Simulation summary

compound; system; method; remark; areal density of contacts from the film's N to the electrode's Pt [per nm²]; shortest length of contacts from the film's N to the electrode's Pt [Å]; mean length of contacts from the film's N to the electrode's Pt [Å]; areal density of contacts from the film's Sc to the electrode's Pt [per nm²]; shortest length of contacts from the film's Sc to the electrode's Pt [Å]; mean length of contacts from the film's Sc to the electrode's Pt [Å]
(0001)-oriented wurtzite Al0.67Sc0.33N between shorted (111)-oriented platinum electrodes; 8 cation planes thick, ordered alloy with zigzag chains of the rarer cation, fcc Pt strained to fit the film, abrupt single-domain model, with W in place of the metal of the electrode's first plane at its top interface, polarized toward the top interface, at the interface that the polarization points away from; r2SCAN+rVV10; "not checked against measurements; an electrode reconstructed"; 10.9; 2.09; 2.12; 14.5; 2.65; 3.31